DFT results

r2SCAN predicts that polar orthorhombic (Pca21) Hf<sub>0.5</sub>Zr<sub>0.5</sub>O<sub>2</sub> with Ga on 3.12% of the cation sites and P on 3.12% of the cation sites (fully relaxed at zero stress, one Hf<sub>15</sub>Zr<sub>15</sub>GaPO<sub>64</sub> special quasirandom structure, uniform switching path that exchanges the polar and spacer layers) (remark: not checked against measurements; another path to the same state is lower) has a switching barrier of 49.9 meV per formula unit.
HSE06 on r²SCAN+rVV10 geometries gives wurtzite GaN with Ca on 8.33% of the cation sites and Ti on 8.33% of the cation sites ((0001) film at -2% biaxial strain, one quasi-random Ga40Ca4Ti4N48 cell, lowest unconstrained path found for polarization reversal in 48 formula units) (remark: not checked against measurements) a switching barrier of 94.9 meV per formula unit.
r2SCAN gives wz-GaN:Sr,Si with 4.17% Sr and 4.17% Si as percentages of all cation sites (zero pressure, single Ga<sub>44</sub>Sr<sub>2</sub>Si<sub>2</sub>N<sub>48</sub> SQS realization, uniform (no nucleation or domain walls) switching through the layered hexagonal structure) (remark: not checked against measurements) a switching barrier of 495.4 meV per formula unit, an energy of the reversed state relative to the start, with the dopants left in place of 2.4 meV per formula unit and a spontaneous polarization (half the charge switched along c) of 131.9 μC/cm².
r2SCAN predicts that polar orthorhombic (Pca21) HfO<sub>2</sub> with Si on 6.25% of the cation sites and Sn on 6.25% of the cation sites (0 GPa, one Hf<sub>28</sub>Si<sub>2</sub>Sn<sub>2</sub>O<sub>64</sub> quasirandom supercell, lowest of the unconstrained ferroelectric switching paths found, 32 formula units) (remark: not checked against measurements; the polar phase is strongly distorted; the path passes a structure below both polar states; the saddle is unconfirmed) has a switching barrier of 4.7 meV per formula unit.
PBEsol predicts that wurtzite AlN with Li on 8.33% of the cation sites and P on 8.33% of the cation sites (stress-free, one quasi-random Al40Li4P4N48 cell, uniform polarization reversal through the layered hexagonal structure) (remark: not checked against measurements) has a switching barrier of 127.6 meV per formula unit, an energy of the reversed state relative to the start, with the dopants left in place of 10.3 meV per formula unit and a spontaneous polarization (half the charge switched along c) of 133.5 μC/cm².
PBEsol gives polar orthorhombic (Pca21) HfO<sub>2</sub> with N on 3.12% of the anion sites and compensating vacancies on 1.56% of the O sites ((111) film, 0% biaxial, Hf<sub>32</sub>O<sub>61</sub>N<sub>2</sub> cell, coherent reversal (tetragonal pathway)) (remark: not checked against measurements) a switching barrier of 67.2 meV per formula unit, an energy of the reversed state relative to the start, with the dopants left in place of 13.5 meV per formula unit and a spontaneous polarization (half the charge switched along c) of 50.5 μC/cm².
HSE06 on r²SCAN+rVV10 geometries gives wz-GaN:Ca,Hf with 8.33% Ca and 8.33% Hf as percentages of all cation sites ((0001) film biaxially strained by +2%, one Ga<sub>40</sub>Ca<sub>4</sub>Hf<sub>4</sub>N<sub>48</sub> SQS, P reversal in 48 f.u., lowest path found, path unconstrained) (remark: not checked against measurements) a switching barrier of 77.9 meV per formula unit.
PBEsol gives polar orthorhombic (Pca21) ZrO2 with Sc on 6.25% of the cation sites and Mo on 3.12% of the cation sites (stress-free, one quasi-random Zr29Sc2MoO64 cell, uniform polarization reversal with the polar and spacer layers swapping roles) (remark: not checked against measurements; another path to the same state is lower) a switching barrier of 91.0 meV per formula unit.
HSE06 on r²SCAN+rVV10 geometries gives polar orthorhombic (Pca21) Hf0.5Zr0.5O2 with Sr on 3.12% of the cation sites and compensating vacancies on 1.56% of the O sites ((001) film at +1% biaxial strain, one quasi-random Zr16Hf15SrO63 cell, uniform polarization reversal through the tetragonal structure) (remark: not checked against measurements) a switching barrier of 53.2 meV per formula unit.
PBEsol predicts that wurtzite ZnO with Ca on 8.33% of the cation sites ((0001) film at -2% biaxial strain, one quasi-random Zn44Ca4O48 cell, uniform polarization reversal through the layered hexagonal structure) (remark: not checked against measurements) has a switching barrier of 296.9 meV per formula unit, an energy of the reversed state relative to the start, with the dopants left in place of 0.1 meV per formula unit and a spontaneous polarization (half the charge switched along c) of 90.4 μC/cm².
r²SCAN+rVV10 gives HfO<sub>2</sub> in the polar orthorhombic Pca2_1 structure with S substituted on 6.25% of the anion sites (zero stress, Hf<sub>32</sub>O<sub>60</sub>S<sub>4</sub> supercell, homogeneous switching with the polar and spacer layers exchanging roles) (remark: not checked against measurements) a switching barrier of 105.9 meV per formula unit, an energy of the reversed state relative to the start, with the dopants left in place of 77.9 meV per formula unit and a spontaneous polarization (half the charge switched along c) of 53.2 μC/cm².
PBEsol predicts that wz-GaN:Sr,Sn with 4.17% Sr and 4.17% Sn as percentages of all cation sites (zero pressure, single Ga<sub>44</sub>Sr<sub>2</sub>Sn<sub>2</sub>N<sub>48</sub> SQS realization, uniform (no nucleation or domain walls) switching through the layered hexagonal structure) (remark: not checked against measurements) has a switching barrier of 431.3 meV per formula unit, an energy of the reversed state relative to the start, with the dopants left in place of 3.4 meV per formula unit and a spontaneous polarization (half the charge switched along c) of 129.4 μC/cm².